DFT results

We ran r2SCAN+D3(BJ) on Zr₂Hf₃S₅Se₅ (#8) and found that its ΔE_f is -1.72 eV per atom. We ran r2SCAN+D3(BJ)-ATM on Ga substituting for Si in Cu2ZnSiS4 (Pmn21) (1 in 4) and found that its substitution energy is 0.19 eV.